Within HSE06, the (100) surface of GeO2 (space group P4_32_12) (5.0 Å film) is found to have an ionization potential of 9.73 eV.
Within PBEsol, In2GaAlSb2As2 (space group Pmm2) is found to have a volume of 28.5 Å³ per atom.
Neutral V(N) (site 3 of 3) in W4MoN5 (space group P-6m2) (40-atom cell) was studied in TPSS, where its density of states within about 0.4 eV of the Fermi level equals 0.488 states/eV per atom.
Within vdW-DF-cx, AuCuIn4 (space group I422) is found to have a calculated band gap of 0.00 eV.
Within LDA, the (11-20) surface of GaAlNAs (space group P3m1) (8.8 Å film) is found to have an electron affinity of 4.22 eV.
Within vdW-DF-C09, the (10-10) surface of Ti2Ga (space group P63/mmc) (7.8 Å film) (remark: doubtful: it includes the strain energy of another functional's geometry) is found to have a surface energy of 2.56 J/m².
The (100) surface of HfTiN2 (space group P4/nmm) (4.7 Å film) was studied in SCAN (remark: doubtful: it includes the strain energy of another functional's geometry), where its surface energy equals 2.97 J/m².
Within PBE, neutral Si(W) (site 2 of 3) in WSiC2 (space group P3m1) (48-atom cell, from the pure elements) is found to have a defect formation energy of -0.61 eV.
Within LAK, the (11-20) surface of InGaSb2 (space group P3m1) (9.1 Å film) is found to have a calculated smallest direct gap of 1.269 eV. As measured, bulk Ga0.5In0.5Sb (alloy, F-43m) has a band gap of 0.43 eV.
Within PET-OMat-S+D3(BJ) (machine-learned potential), a free-standing 2D crystal of Sb2Te2Se (remark: doubtful: the cell and its end members may not have kept one structure) is found to have an energy of mixing from Sb2Se3 and Sb2Te3 as such sheets of -10.98 meV/atom.
Within HSE06@PBE, neutral V(S) in molybdenite (MoS2) (space group P6_3/mmc) (24-atom cell) is found to have a calculated widest gap near the Fermi level of 0.743 eV and a calculated gap between filled and empty levels of 0.743 eV.
Within revPBE, the (010) surface of MgCdZn2O4 (space group Amm2) (4.0 Å film) (remark: doubtful: it includes the strain energy of another functional's geometry) is found to have a surface energy of 2.24 J/m².
beta-Sn3N4 (space group P63/m) was studied in vdW-DF-C09, where its calculated gap between filled and empty levels equals 0.000 eV.
Within PBE, neutral Zr(Ge) (site 1 of 2) in HfZrGe2O8 (space group I-4) (24-atom cell, from the pure elements) (remark: doubtful: it includes the strain energy of another functional's geometry) is found to have a defect formation energy of -4.77 eV.
Within PBE, the (11-20) surface of AlBAsSb (space group R3m) (3.9 Å film) is found to have a surface energy of 0.58 J/m².
Within WC, Ga(Si) (site 1 of 4) in SiO2 (space group P1) (1 in 8) is found to have a net spin moment of the cell of 1 μB and a largest spin moment on one atom of 0.247 μB.
Sc(Th) in ThSi (space group Pnma) (1 in 16) was studied in PBEsol, where its density of states within about 0.4 eV of the Fermi level equals 0.762 states/eV per atom.
Within PBE, In4AlP4Sb (space group Cm) (remark: without LO-TO splitting) is found to have a top optical phonon of 399 cm⁻¹.
Within PBE, HfZr2TiN4 (space group R3m) is found to have a lattice constant a of 3.189 Å and a lattice constant c of 31.12 Å.
Within LDA, CuO (space group P4_2/mmc) is found to have a density of states within about 0.4 eV of the Fermi level of 0.563 states/eV per atom.
Neutral V(Ta) (3-fold site) in TaNbN2 (space group Cm) (24-atom cell) was studied in PBE, where its density of states within about 0.4 eV of the Fermi level equals 0.265 states/eV per atom.
Within PBE, neutral Sb(Ga) (site 4 of 4) in InGa4AlSb6 (space group P3m1) (36-atom cell) (remark: doubtful) is found to have a net spin moment of the cell of 0.445 μB and a largest spin moment on one atom of 0.037 μB.
Neutral Mo(W) (site 1 of 2) in WMoN2 (space group P3m1) (under -2% of biaxial strain in the (0001) plane, 32-atom cell) was studied in rSCAN, where its density of states within about 0.4 eV of the Fermi level equals 0.362 states/eV per atom.
Within r²SCAN+D3(BJ), Sb(Se) in TiSnS3Se (space group P3m1) (1 in 4) is found to have a calculated widest gap near the Fermi level of 0.221 eV and a calculated gap between filled and empty levels of 0.000 eV.